DFT results

Rb3Mn2Ge2O8 [P1]; GGA-PBE; mean atomic volume 18.4 Å³ per atom
Sr2MnSiO6 [P2_1/m]; r²SCAN+U; mean atomic volume 13.1 Å³ per atom
Rb6O(O2)2 [R-3]; r²SCAN+rVV10; mean atomic volume 22.1 Å³ per atom
Rb2ZnCrF6 [P4/mmm]; r²SCAN+U; mean atomic volume 14.5 Å³ per atom
La2Be2I [P6_3/mmc]; GGA-PBE; mean atomic volume 25.6 Å³ per atom
SrNi2F6 [R32]; r²SCAN; mean atomic volume 13.3 Å³ per atom
BaCdSb2 [Imm2]; r²SCAN+rVV10; mean atomic volume 32.0 Å³ per atom
LiVO3 [C2/m]; r²SCAN+rVV10; mean atomic volume 12.9 Å³ per atom
MoRu2Be20 [Fd-3m]; r²SCAN; mean atomic volume 9.6 Å³ per atom
Cs2Cu3Zn3Se6 [R32]; r²SCAN+rVV10; mean atomic volume 23.8 Å³ per atom
SrCuTeF [P4/nmm]; r²SCANh; mean atomic volume 20.7 Å³ per atom
delafossite AgScO2 [R-3m]; r²SCAN; mean atomic volume 13.8 Å³ per atom